DFT results

* Os7B3 [#186]: r²SCAN surface formation energy of the most favourable termination of the easiest face at the B-rich extreme 2.54 J/m^2, electron work function for the energetically most favorable surface orientation and termination in the boron-rich limit 4.98 eV
* ZrB [#62], rich: B: r²SCAN surface formation energy of the most favourable termination of the easiest face at the B-rich extreme 1.67 J/m^2, electron work function for the energetically most favorable surface orientation and termination in the boron-rich limit 3.63 eV